Formula & Symmetry & Functional & Mean atomic volume [Å3/atom] \\
\hline
LaSnTaO$_6$ & P2$_1$/c & r²SCAN & 13.3 \\
TiVMn$_3$Sn & P3m1 & GGA-PBEsol & 13.1 \\
WSb$_2$Se$_5$ & P312 & r2SCAN+rVV10 & 25.5 \\
W$_6$B & Amm2 & r²SCAN & 14.7 \\
Sn3SiO5 & C2 & r2SCAN+rVV10 & 15.6 \\
ZnSnP2 & P-4m2 & r2SCAN+rVV10 & 22.3 \\
Ni$_2$AlZr$_2$N$_5$ & C2/m & r²SCAN & 10.3 \\
yttrium scandate & P6$_3$/mmc & r²SCAN & 13.5 \\
sulphuryl fluoride & Fmm2 & r2SCAN+rVV10 & 13.6 \\
Fe$_7$Al & C2/m & r²SCAN & 11.9 \\
Sc$_6$Ir$_2$B & P4$_2$/mmc & r²SCAN & 18.8 \\
Rb3SbTe4 & Cmc21 & r2SCAN+rVV10 & 41.5 \\